r2SCAN predicts that the (010) facet of epsilon-InAu3 (top layer a half-occupied layer of Au, then AuIn) has a workfunction of 4.7 eV. r2SCAN gives the (110) facet of antiperovskite AlCe3C (top layer 2 Ce, then CeAlC) a workfunction of 2.5 eV. r2SCAN gives the (11-20) facet of Al3Pd2Ca (P6/mmm, hexagonal) (top layer Ca3Pd2Al, then 2 Al) a workfunction of 3.3 eV. r2SCAN gives the (001) facet of Ru2CaAs2 (I4/mmm, tetragonal) (top layer a half-occupied layer of Ca, then As) a workfunction of 2.0 eV.